| Formula | Symmetry | Functional | Remark | Result |
|---|---|---|---|---|
| tetragonal Li2MgTa2O7 (lithium magnesium tantalum oxide) | I4/mmm, tetragonal | MACE-MPA-0+D3(BJ) (machine-learned potential) | - | single-crystal elastic constant C11 344.6 GPa; single-crystal elastic constant C12 79.63 GPa; single-crystal elastic constant C13 70.49 GPa; single-crystal elastic constant C33 123.6 GPa; single-crystal elastic constant C44 -40.29 GPa |
| tetragonal BaFe2ZrO6 (barium iron zirconium oxide) | P4/mmm, tetragonal | rigid-ion Morse (force field) | - | single-crystal elastic constant C11 221.3 GPa; single-crystal elastic constant C12 191.3 GPa; single-crystal elastic constant C13 98.00 GPa; single-crystal elastic constant C33 312.3 GPa; single-crystal elastic constant C44 -163.2 GPa |
| cubic Ru5Cu3 intermetallic | Im-3m, cubic | SevenNet-l3i5 (machine-learned potential) | - | single-crystal elastic constant C11 224.1 GPa; single-crystal elastic constant C12 237.3 GPa; single-crystal elastic constant C44 125.2 GPa |
| rhombohedral CuGaF4 (copper gallium fluoride) | R-3m, rhombohedral | SevenNet-l3i5 (machine-learned potential) | - | single-crystal elastic constant C11 105.5 GPa; single-crystal elastic constant C12 103.6 GPa; single-crystal elastic constant C13 63.45 GPa; single-crystal elastic constant C33 114.9 GPa; single-crystal elastic constant C44 -12.35 GPa |
| cubic TiTaCu2 intermetallic | Fm-3m, cubic | MACE-MPA-0 (machine-learned potential) | - | single-crystal elastic constant C11 127.9 GPa; single-crystal elastic constant C12 151.3 GPa; single-crystal elastic constant C44 82.41 GPa |
| cubic YCaBaPO6 | F-43m, cubic | MACE-MPA-0 (machine-learned potential) | doubtful: the cell is unstable against strain in DFT | single-crystal elastic constant C11 274.9 GPa; single-crystal elastic constant C12 88.88 GPa; single-crystal elastic constant C44 -26.19 GPa |
| NiBe | Pm-3m | DFT-r2SCAN | doubtful | single-crystal elastic constant C11 275.8 GPa; single-crystal elastic constant C12 157.3 GPa; Poisson's ratio (Voigt–Reuss–Hill average) 0.274; polycrystalline longitudinal sound velocity 7.208 km/s |
| tetragonal Zr4CBi4 | I4/mmm, tetragonal | PET-OMAD-S (machine-learned potential) | - | single-crystal elastic constant C11 81.29 GPa; single-crystal elastic constant C12 44.33 GPa; single-crystal elastic constant C13 51.33 GPa; single-crystal elastic constant C33 118.6 GPa; single-crystal elastic constant C44 -5.10 GPa |
| rhombohedral ZnPbSeTe | R3m, rhombohedral | vdW-DF | doubtful: the cell is unstable against strain in DFT | single-crystal elastic constant C11 31.20 GPa; single-crystal elastic constant C12 42.54 GPa; single-crystal elastic constant C13 6.79 GPa; single-crystal elastic constant C33 20.95 GPa; single-crystal elastic constant C44 -11.55 GPa |
| tetragonal SrGeN2 | P4/nmm, tetragonal | MACE-MPA-0 (machine-learned potential) | - | single-crystal elastic constant C11 135.8 GPa; single-crystal elastic constant C12 136.0 GPa; single-crystal elastic constant C13 49.97 GPa; single-crystal elastic constant C33 209.2 GPa; single-crystal elastic constant C44 44.54 GPa |
| Ag | Im-3m | EAM (force field) | - | single-crystal elastic constant C11 94.32 GPa; single-crystal elastic constant C12 102.1 GPa; single-crystal elastic constant C44 55.36 GPa |
| tetragonal ZnBiAlS4 (zinc bismuth aluminum sulfide) | I-4, tetragonal | PET-MAD-S 1.6+D3(BJ) (machine-learned potential) | - | single-crystal elastic constant C11 56.00 GPa; single-crystal elastic constant C12 47.54 GPa; single-crystal elastic constant C13 28.69 GPa; single-crystal elastic constant C33 54.59 GPa; single-crystal elastic constant C44 -27.84 GPa |
| hexagonal sodium oxide | P63/mmc, hexagonal | SevenNet-0 (machine-learned potential) | doubtful: the cell is unstable against strain in DFT | single-crystal elastic constant C11 58.12 GPa; single-crystal elastic constant C12 77.37 GPa; single-crystal elastic constant C13 20.00 GPa; single-crystal elastic constant C33 35.64 GPa; single-crystal elastic constant C44 31.90 GPa |
| CdSnO2 | P4mm | PET-OMat-S (machine-learned potential) | doubtful: the cell is unstable against strain in DFT | single-crystal elastic constant C11 40.04 GPa; single-crystal elastic constant C12 35.50 GPa; single-crystal elastic constant C13 0.69 GPa; single-crystal elastic constant C33 9.21 GPa; single-crystal elastic constant C44 -21.37 GPa |
| trigonal AlScBN3 | P3m1, trigonal | PET-OMAD-S (machine-learned potential) | - | single-crystal elastic constant C11 -56.00 GPa; single-crystal elastic constant C12 471.9 GPa; single-crystal elastic constant C13 106.8 GPa; single-crystal elastic constant C33 473.1 GPa; single-crystal elastic constant C44 -660.5 GPa |
| trigonal Bi2InGaO6 (bismuth indium gallium oxide) | P-3m1, trigonal | SevenNet-l3i5 (machine-learned potential) | - | single-crystal elastic constant C11 51.88 GPa; single-crystal elastic constant C12 197.2 GPa; single-crystal elastic constant C13 78.77 GPa; single-crystal elastic constant C33 184.1 GPa; single-crystal elastic constant C44 -23.07 GPa |
| KSnAs | P63/mmc | SevenNet-l3i5 (machine-learned potential) | - | single-crystal elastic constant C11 33.20 GPa; single-crystal elastic constant C12 53.77 GPa; single-crystal elastic constant C13 7.18 GPa; single-crystal elastic constant C33 17.46 GPa; single-crystal elastic constant C44 5.27 GPa |
| tetragonal HfSi3C4 | P-4m2, tetragonal | DFT-PBEsol | doubtful: the cell is unstable against strain in DFT | single-crystal elastic constant C11 412.0 GPa; single-crystal elastic constant C12 41.17 GPa; single-crystal elastic constant C13 134.1 GPa; single-crystal elastic constant C33 335.9 GPa; single-crystal elastic constant C44 -24.18 GPa |
| NbCu | P-6m2 | DFT (LDA) | doubtful: the cell is unstable against strain in DFT | single-crystal elastic constant C11 173.8 GPa; single-crystal elastic constant C12 245.6 GPa; single-crystal elastic constant C13 108.0 GPa; single-crystal elastic constant C33 298.6 GPa; single-crystal elastic constant C44 60.44 GPa |
| rhombohedral GaScO3 (gallium scandium oxide) | R3m, rhombohedral | RPBE | doubtful: the cell is unstable against strain in DFT | single-crystal elastic constant C11 217.1 GPa; single-crystal elastic constant C12 207.1 GPa; single-crystal elastic constant C13 54.33 GPa; single-crystal elastic constant C33 251.0 GPa; single-crystal elastic constant C44 47.86 GPa |
| BaHg2PAs | P4mm | PET-OMAD-S (machine-learned potential) | - | single-crystal elastic constant C11 69.48 GPa; single-crystal elastic constant C12 20.93 GPa; single-crystal elastic constant C13 27.43 GPa; single-crystal elastic constant C33 54.57 GPa; single-crystal elastic constant C44 -3.72 GPa |
| rhombohedral InBN2 | R3m, rhombohedral | PET-OMat-S (machine-learned potential) | - | single-crystal elastic constant C11 -205.8 GPa; single-crystal elastic constant C12 526.5 GPa; single-crystal elastic constant C13 103.5 GPa; single-crystal elastic constant C33 490.1 GPa; single-crystal elastic constant C44 45.81 GPa |
| ZnCuO2 | P4/mmm | SevenNet-l3i5 (machine-learned potential) | - | single-crystal elastic constant C11 343.4 GPa; single-crystal elastic constant C12 221.5 GPa; single-crystal elastic constant C13 26.83 GPa; single-crystal elastic constant C33 202.8 GPa; single-crystal elastic constant C44 -18.77 GPa |
| BaAl2SnO6 | P4/mmm | rigid-ion Morse (force field) | - | single-crystal elastic constant C11 207.0 GPa; single-crystal elastic constant C12 226.2 GPa; single-crystal elastic constant C13 134.1 GPa; single-crystal elastic constant C33 304.0 GPa; single-crystal elastic constant C44 89.26 GPa |
| cubic CoPt intermetallic | Pm-3m, cubic | DFT-PBE | doubtful: the cell is unstable against strain in DFT | single-crystal elastic constant C11 115.8 GPa; single-crystal elastic constant C12 252.0 GPa; single-crystal elastic constant C44 121.7 GPa |
| cubic silver(I) oxide | Fm-3m, cubic | DFT-PBE | - | single-crystal elastic constant C11 131.3 GPa; single-crystal elastic constant C12 71.87 GPa; single-crystal elastic constant C44 -6.65 GPa |
| tetragonal tin dioxide | P42/nmc, tetragonal | DFT-PBEsol | doubtful: the cell is unstable against strain in DFT | single-crystal elastic constant C11 274.1 GPa; single-crystal elastic constant C12 249.6 GPa; single-crystal elastic constant C13 75.95 GPa; single-crystal elastic constant C33 211.4 GPa; single-crystal elastic constant C44 -16.21 GPa |
| cubic tetrairon nitride | Pm-3m, cubic | DFT-PBEsol | doubtful | single-crystal elastic constant C11 283.3 GPa |
| GeCO4 | P4/nbm | MACE-MPA-0 (machine-learned potential) | - | single-crystal elastic constant C11 119.8 GPa; single-crystal elastic constant C12 199.2 GPa; single-crystal elastic constant C13 69.50 GPa; single-crystal elastic constant C33 415.9 GPa; single-crystal elastic constant C44 64.62 GPa |
| bcc indium | - | CHGNet 0.3.0 (machine-learned potential) | - | single-crystal elastic constant C11 32.13 GPa; single-crystal elastic constant C12 38.44 GPa; single-crystal elastic constant C44 2.22 GPa |
| trigonal CdTiSb2 (cadmium titanium antimonide) | P3m1, trigonal | MACE-MPA-0 (machine-learned potential) | doubtful: it relaxed to a cell whose proportions differ from the given one's by over 8% | single-crystal elastic constant C11 44.94 GPa; single-crystal elastic constant C12 38.19 GPa; single-crystal elastic constant C13 31.08 GPa; single-crystal elastic constant C33 113.8 GPa; single-crystal elastic constant C44 -0.61 GPa |
| tetragonal Ca4In2Mn2O11 (calcium indium manganese oxide) | P4/mmm, tetragonal | PET-OMat-S (machine-learned potential) | not the ground state | single-crystal elastic constant C11 257.1 GPa; single-crystal elastic constant C12 100.4 GPa; single-crystal elastic constant C13 59.79 GPa; single-crystal elastic constant C33 155.2 GPa; single-crystal elastic constant C44 -82.93 GPa |